Computed values

Crystal & Space group & Method & Result \\
\hline
kappa-Mo$_4$SZr$_9$ & - & DFT (r2SCAN) & field gradient Vzz (S) -2.75 ×10²¹ V/m²; field gradient's asymmetry (S) 0.00; quadrupole coupling size (S) 4.61 MHz; highest NQR line (S) 2.30 MHz \\
MnPt4Zn3 & I4/mmm & DFT (r2SCAN) & energy of formation -0.66 eV per atom \\
F$_5$HgPd & C2/c & hybrid DFT (HSE06) & sizes of the largest moments within atomic spheres (Pd) 0.59 μB \\
F$_6$FeHg & P$\bar{1}$ & r2SCAN+U & electron mass (at 8° from [11−1]) 1.7 m_e; electron mass (at 16° from [1−1−1]) 2.6 m_e; electron mass (at 9° from [1−11]) 27 m_e \\
K$_2$MgPu$_2$Se$_6$ & C2/m & hybrid DFT (HSE06) & calculated band gap 1.32 eV \\
Bi25O38 & P1 & DFT (r2SCAN) & mean Bader basin volume (Bi) 21.0 Å³; mean Bader basin volume (O) 14.9 Å³ \\
C$_{10}$H$_{11}$Br$_3$N$_4$NiO & P$\bar{1}$ & r2SCAN+rVV10 shifted to the HSE06 gap & onset of direct absorption at 1 per μm 4.07 eV; calculated onset above band gap 0.38 eV; onset of direct absorption at 10 per μm 4.34 eV; direct absorption at 589 nm 0.00 per μm; efficiency of an ideal solar cell 0.5 μm thick by direct absorption 0.1 % \\
Ba$_2$InIrN & P4/mmm & r2SCAN+rVV10 & interband ε2 (0.5 eV) 72; interband ε2 (0.75 eV) 41; interband ε2 (1 eV) 38; interband ε2 (1.25 eV) 28; interband ε2 (1.5 eV) 15; interband ε2 (2 eV) 6.5 \\